formula & space group & method & result \\
\hline
tetragonal BaPdZn₃ & #107 & PET-OMAD-S (machine-learned potential) & volume 21 Å³ per atom \\
trigonal Cd₂SrO₃ & #164 & r2SCAN meta-GGA & E_f -1.8 eV per atom \\